SiClI⁻ formation by electron attachment to gas-phase SiFClI with loss of a neutral fluorine atom was studied in ωB97M-V//ωB97X-D3(BJ) (remark: not checked against measurements), where its thermochemical onset at 0 K equals 3.12 eV.

Within harmonic transition-state theory on rev-vdW-DF2, Sc(C2H5)Br2* + H* -> ScBr2* + C2H6* on Al/Sc-terminated Al3Sc (111) (remark: this method missed its lab check on barriers; the saddle is only one stage's, and another may be higher; DFT didn't follow the whole path) is found to have a lg(k_f/s⁻¹) at 200 °C, site-normalised, unit coverages of 5.5, a lg(k_f/s⁻¹) at 300 °C, site-normalised, unit coverages of 6.9, a lg(k_f/s⁻¹) at 400 °C, site-normalised, unit coverages of 7.8 and a log10 of the reverse rate constant in s⁻¹ at 300 °C, per site at unit coverages of 7.2.

A surface O atom (bonded to Ru, and to 2 Si of the adsorbate; 1.1 Å above the adsorbate-free surface's top heavy atom) beside reacted Si2H6 (split into 2 × SiH2 (on O and Ru) and 2 × H (on Ru)) on 0.25 ML O(hcp)/Ru(0001)-(2×2) (coverage 0.99 per nm²) was studied in PBEsol ΔSCF on r2SCAN+rVV10 geometries (remark: its lab check passed, but had no case like this; other products may be lower), where its O 1s BE (vs. E_F, one-point calibration to experiment) equals 531.23 eV.

Within DFT (LDA), ZrO2 in space group Pca2₁ (No. 29) ((101) film at -2% biaxial strain, single domain, axis 1 the long one and 3 along the polarization as counted from fluorite) (remark: not checked against measurements) is found to have a C44 of 93 GPa, a C55 of 103 GPa and a C66 of 143 GPa.